* TaSbO5 in Pm, no. 6: LDA shortest Sb–neighbor distance in the first coordination shell 1.907 Å, maximum first-shell Sb–neighbour separation r_max 2.090 Å